Simulation summary

A Ga atom (bonded to 5 O; 3.14 Å from the defect) at interstitial H (charge -1; as a hydroxyl; nearest metals Ga at 2.4 Å, Ga at 2.6 Å, Ga at 2.7 Å, Ga at 2.7 Å and Ga at 2.8 Å) in a-In-Ga-O (cation ratio In:Ga = 1:5) was studied in HSE06 on r²SCAN geometries (remark: such values missed their lab check; a learned potential made the glass; metals trap two of the electrons, and in HSE06 such forms are almost never as stable as charge +1), where its ⁷¹Ga quadrupolar coupling constant C_Q equals -11.1 MHz. A Ga atom (bonded to 5 O; to 4 O without the defect; 2.45 Å from the defect) at interstitial H (charge +1; as a hydroxyl; nearest metals Ga at 2.4 Å, Ga at 2.4 Å, Ga at 2.5 Å, Ga at 2.9 Å and Zn at 3.1 Å) in a-Ga-Zn-O (cation ratio Ga:Zn = 5:1) was studied in LAK on r²SCAN geometries (remark: such values missed their lab check; a learned potential made the glass), where its ⁷¹Ga quadrupolar coupling constant C_Q equals 19.1 MHz.